Calculated properties

Task: estimate the r2SCAN+rVV10 result for regular Si–O bond near the interface between amorphous SiO2 and amorphous La2O3 on top of it (2.7 Å into the amorphous SiO2 from interface 1, total charge 0, reaction: Si-O + H2O → Si-OH + H-O) (remark: one path at one site in one model; not checked against measurements).
Answer: energy of the reaction-path starting point relative to the neutral site and H2O at infinite separation 0.41 eV and final-state energy relative to the isolated neutral site and gas-phase H2O -1.15 eV

Task: estimate the HSE06 + Boltzmann transport with a constant mean free path result for hexagonal Cd2Lu in P6/mmm, hexagonal (geometry optimized at the r²SCAN level) (remark: not checked against measurements; the lattice has imaginary phonons at 295 K in one or more functionals).
Answer: transverse Lorentz-force magnetoresistance Δρ/ρ (mean over three axes, B × MFP = 100 T nm) 0.74 %, transverse Lorentz-force magnetoresistance Δρ/ρ (mean over three axes, B × MFP = 1000 T nm) 22 %, longitudinal Lorentz-force magnetoresistance Δρ/ρ0 (three-axis mean, B × mean free path = 100 T nm) 0.27 % and longitudinal Lorentz-force magnetoresistance Δρ/ρ0 (three-axis mean, B × mean free path = 1000 T nm) 8.4 %

Q: What does rev-vdW-DF2 on r2SCAN+rVV10 geometries give for the reaction Si-CH3 + HCl → Si-Cl + CH4 of one molecule with one Si-CH3 bond in amorphous carbon-doped silicon oxide (SiCOH) with a methyl/Si molar ratio of unity (represented by Si22C22O33H66) (attack on Si bonded to 3 O and 1 C, cleaving one 1.84 Å bond to C that carries 3 H and 1 Si, at 111°, 111° and 112° to that bond, site chosen for low TS energy) (remark: barely checked against measurements; the glass is a bond-switching model; probably about 0.2 eV too low, to judge by coupled cluster on molecules)?
A: The energy of the transition state with respect to the separated reactants (free molecule and glass) is 1.17 eV and the activation energy Ea from the lowest-energy pre-reaction state at the bond is 1.67 eV.

Task: estimate the rev-vdW-DF2 result for the reaction SiH3SiHSiH3* → SiH3SiH* + SiH3* on Si-terminated PtSi(011) (axes b < a < c) (remark: this method missed its lab check; an earlier saddle may be higher).
Answer: reaction barrier measured from the adsorbed reactant 0.68 eV

Q: What does RPBE//rev-vdW-DF2 give for the carbon-depositing step CNH* → NH* + C* on silicon-terminated TaSi2(10-12) (remark: not checked against measurements; the surface itself rearranges)?
A: The reaction energy with each species adsorbed separately is -0.39 eV.

Task: estimate the optB88-vdW//r2SCAN+rVV10 result for the reaction Mo(CO)6 → MoC6O6(NH2)* (in which the surface's Si-N bond parts, with what it took from the surface in brackets) at a full inhibitor layer of trichloro(propyl)silane (bound by Si(nPr)Cl3 + H* → SiC3H7Cl2* + HCl; 2.6 per nm²) on a-Si3N4 with an areal density of 4.3 per nm² for NH2 and 4.3 per nm² for NH (1.16 nm² supercell) (remark: not checked against measurements; its edge-sharing tetrahedra may be unusually reactive; one patch of a glass that a learned potential made; the slab has a lower form).
Answer: reaction energy to the adsorbed products, relative to the separated reactants 1.29 eV

Q: What does scalar-relativistic LDA give for the chlorine–hafnium neutral-atom pair in isolation (lowest electronic state found, head-on collision, vs. center-of-mass energy) (remark: not checked against measurements)?
A: The minimum approach distance at an energy of 300 eV is 0.815 Å, the minimum approach distance at an energy of 1000 eV is 0.582 Å and the minimum approach distance at an energy of 3000 eV is 0.4133 Å.

Q: What does ωB97M-V//ωB97X-D3(BJ) give for the reaction AlI3⁺(g) → AlI2⁺(g) + I(g) (remark: not checked against measurements)?
A: The ΔE_diss(0 K) is 1.07 eV.